| Formula | Symmetry | Method | ΔH_f [eV/atom] |
|---|---|---|---|
| Ge3C2 | Cm | PET-OMat-S (machine-learned potential) | 0.59 |
| Sr2HfZrO6 | I4/m | MACE-MPA-0 (machine-learned potential) | -3.47 |